Simulation summary

When Cu3Nb2O8 [P-1] is calculated with r2SCAN+rVV10, the magnetic moment is 0.00 μB/atom.
When CTiV [I-42d] is calculated with DFT-r2SCAN, the magnetic moment is 0.00 μB/atom.
We ran r2SCAN+rVV10 on fergusonite NbO4Tb (remark: 4f moments left out) and found that its magnetic moment is 0.00 μB/atom.
We ran r2SCAN+D4 on Hf3Se5 [P31m] (remark: the magnetic order is undecided) and found that its magnetic moment is 0.14 μB/atom.
We ran DFT-r2SCAN on NdRh2Si2 [I4/mmm] (remark: 4f moments left out) and found that its magnetic moment is 0.00 μB/atom.
When InS6Sc3 [C2/c] is calculated with r2SCAN+rVV10, the magnetic moment is 0.00 μB/atom.
When Pt7Sc3Si4 [C2/m] is calculated with DFT-r2SCAN, the magnetic moment is 0.00 μB/atom.
When In2MgS2Se2 [R-3m] is calculated with DFT-r2SCAN, the magnetic moment is 0.00 μB/atom.
When Al3Ir4Si [I4/mmm] is calculated with DFT-r2SCAN, the magnetic moment is 0.00 μB/atom.
We ran DFT-r2SCAN on CoGa8Ho2 [P4/mmm] (remark: 4f moments left out) and found that its magnetic moment is 0.00 μB/atom.
When Ba2O9V5 [P4/mmm] is calculated with DFT-PBEsol, the magnetic moment is 0.00 μB/atom.
When melilite-type Be2Dy2GeO7 is calculated with DFT-r2SCAN (remark: 4f moments left out), the magnetic moment is 0.00 μB/atom.
When BiTe3Tm [R3m] is calculated with r2SCAN+D4 (remark: 4f moments left out), the magnetic moment is 0.00 μB/atom.
When ordered Hf1.5Zr0.5N [C2/m] is calculated with DFT-r2SCAN, the magnetic moment is 0.00 μB/atom.
When CoCuSc2Sn2 [Pmc21] is calculated with DFT (LDA), the magnetic moment is 0.00 μB/atom.
We ran r2SCAN+rVV10 on Ca35RuN12Te18 [P1] (remark: the magnetic order is undecided) and found that its magnetic moment is 0.03 μB/atom.